Computed values

MoW2O7F2 [C2/m] | DFT-PBEsol | net spin moment 0.0 Bohr magnetons per atom
Cs4Te2Se3S [P1] | r2SCAN+rVV10 | ΔEf -1.0 eV per atom
TiW3 [Immm], (015) surface | DFT-r2SCAN | E_surf 3.4 J/m2
Ti4ScN5 [I4/mmm] | DFT-PBEsol | logarithmically averaged phonon energy ħω_log 34.6 meV | intrinsic London penetration depth 38 nm | ξ0 (clean limit) 64 nm | superconducting gap variation over the Fermi surface 51 % | product λ⟨ω²⟩ of EPC constant and mean square phonon frequency 1206 meV²